First-principles data

amorphous HfO₂ surface with an OH density of 6.7 nm⁻², (cyclopentadienyl)tris(dimethylamido)hafnium adsorbed on a full inhibitor layer of trichloro(propyl)silane (bound by Si(nPr)Cl3 + H* → SiC3H7Cl2* + HCl; 2.5 per nm²), less one molecule per cell,, 1.19 nm² cell | transition-state theory on ωB97M-V//r²SCAN+rVV10 (remark: not checked against measurements; one patch of a glass that a learned potential made; with estimated vibrations) | Arrhenius activation energy of molecular desorption (250 °C) 1.13 eV | log10 of the rate constant of molecular desorption in s⁻¹ (150 °C) 5.6 | log10 of the rate constant of molecular desorption in s⁻¹ (250 °C) 8.2 | log10 of the rate constant of molecular desorption in s⁻¹ (350 °C) 9.9
amorphous SiO2 with 4.1 OH per nm², MoCl5 adsorbed on a full inhibitor layer of butyltrihydroxysilane (bound by Si(nBu)(OH)3 + H* → SiC4H11O2* + H2O; 2.8 per nm²), 1.45 nm² cell | transition-state theory on optB88-vdW//r²SCAN+rVV10 (remark: not checked against measurements; one patch of a glass that a learned potential made; the slab has a lower form; with estimated vibrations) | Arrhenius activation energy of molecular desorption (400 °C) 1.22 eV | log10 of the rate constant of molecular desorption in s⁻¹ (250 °C) 5.7 | log10 of the rate constant of molecular desorption in s⁻¹ (400 °C) 8.3 | log10 of the rate constant of molecular desorption in s⁻¹ (550 °C) 10.0
TiN(100) (clean surface), MoCl5 adsorbed on a full inhibitor layer of 1-hexyne (bound by BuCCH → C6H9* + ½ H2; 5.6 per nm²), 1.78 nm² cell | transition-state theory on optB88-vdW//r²SCAN+rVV10 (remark: not checked against measurements; it binds more strongly between the inhibitors; the adsorbed precursor is ionized, so this holds only at about one per cell; with estimated vibrations) | Arrhenius activation energy of molecular desorption (400 °C) 1.06 eV | log10 of the rate constant of molecular desorption in s⁻¹ (250 °C) 6.6 | log10 of the rate constant of molecular desorption in s⁻¹ (400 °C) 8.9 | log10 of the rate constant of molecular desorption in s⁻¹ (550 °C) 10.3
bare Ru(0001), H2O adsorbed on a full inhibitor layer of HCOOH (bound by HCOOH → CHO2* + ½ H2; 7.6 per nm²), 1.57 nm² cell | transition-state theory on r²SCAN+rVV10 (remark: this method missed its lab check on layers' densities and losses) | Arrhenius activation energy of molecular desorption (250 °C) 0.98 eV | log10 of the prefactor of molecular desorption in s⁻¹ (250 °C) 17.4 | log10 of the rate constant of molecular desorption in s⁻¹ (150 °C) 5.7 | log10 of the rate constant of molecular desorption in s⁻¹ (250 °C) 7.9 | log10 of the rate constant of molecular desorption in s⁻¹ (350 °C) 9.4 | log10 of the rate constant of molecular desorption in s⁻¹ (450 °C) 10.5